BN [F-43m], B on N's site, charge 0, spin 1, about Cs symmetry, nucleus: B with 3 N at 1.55 to 1.58 Å and 1 B at 1.59 Å, 1.59 Å from the atom with the most spin | r2SCAN on HSE06 geometries (remark: the ground state is unsure) | quadrupole coupling eQVzz/h of ¹¹B: -2.34 MHz | net spin on the atom (in its Voronoi cell): 0.014 electrons